| formula | symmetry | system | functional | result |
|---|---|---|---|---|
| Mo3S5Se | - | two-dimensional structure | DFT (PBEsol) | mean NN distance 2.403 Å; thickness excluding van der Waals radii 3.292 Å; a-axis length 3.161 Å; lattice constant b 16.41 Å; average distance from the Mo site to its 6 nearest neighbors 2.412 Å |
| WHfTe4 | No. 187 | cell parameters taken from WReTe4 | rev-vdW-DF2 | mean NN distance 2.793 Å; average distance from the Hf site to its 6 nearest neighbors 2.844 Å |
| AuCu3Sn4 | No. 12 | (001) biaxial strain, ε_∥ = +1.6%, ε_⊥ = 0 | DFT (PBEsol) | mean NN distance 2.619 Å; shortest bond length from Cu to its first coordination sphere 2.520 Å; distance from copper to the furthest atom in its first coordination sphere 2.806 Å |
| YAl2N3 | No. 164 | cell parameters taken from YSc2N3 | DFT (PBEsol) | mean NN distance 2.269 Å; average distance from the Al site to its 6 nearest neighbors 2.245 Å |